In4AlAs5 (No. 82) was studied in GGA-PBEsol (remark: without LO-TO splitting), where its maximum zone-center phonon frequency (no LO-TO splitting) equals 330 1/cm.
Within B3LYP, tin substituting for indium (Sn_In) (site 4 of 5) in In5Ga2PSb6 (No. 160) (Sn doping level: 20%) (remark: doubtful) is found to have a net spin magnetization integrated over the cell of 0.375 Bohr magnetons and a largest on-site spin moment of 0.111 Bohr magnetons.